Calculated properties

Q: What does PBEsol give for La1 Mn1 N1 Si1 in P4/nmm (-3.6% [001] uniaxial strain, lateral dimensions fixed)?
A: The strain energy is 19.69 meV per atom and the σ (uniaxial, tension positive) is -11.90 GPa.

Task: estimate the PBEsol result for a two-dimensional structure of S2 Ti1 (in-plane strain: +3%, biaxial).
Answer: strain energy 16.03 meV per atom and mean in-plane 2D stress (positive = tensile) 2.508 N/m

Q: What does r2SCAN give for Ge1 Se1 Sn1 Te1 in R3m ((10-10) in-plane biaxial strain of +2%)?
A: The strain energy is 3.369 meV per atom and the mean in-plane stress (negative in compression) is 0.971 GPa.

Q: What does PET-OMat-S (machine-learned potential) give for Mn3Pt5 in P2/m (+1% biaxial strain in the (001) plane, other dimensions held)?
A: The strain energy is 3.639 meV per atom and the mean in-plane stress (negative in compression) is 3.795 GPa.

Task: estimate the SevenNet-0+D3(BJ) (machine-learned potential) result for a two-dimensional structure of Np1 O5 S1 (in-plane strain: +2.4%, biaxial).
Answer: strain energy 2.939 meV per atom and mean in-plane 2D stress (positive = tensile) 0.652 N/m

Task: estimate the r2SCAN result for Ge1 Rh2 Si1 Sr2 in P4mm ((001) in-plane biaxial strain of -3%) (remark: doubtful).
Answer: strain energy 20.86 meV per atom

Q: What does rVV10 give for CS2 in P42/mnm (+1.5% biaxial strain in the (001) plane)?
A: The strain energy is 0.161 meV per atom and the mean in-plane stress (negative in compression) is 0.105 GPa.

Task: estimate the MACE-MPA-0 (machine-learned potential) result for As3 Mn4 P1 in Pm (+3.6% [001] uniaxial strain, lateral dimensions fixed).
Answer: strain energy 11.29 meV per atom and σ (uniaxial, tension positive) 6.708 GPa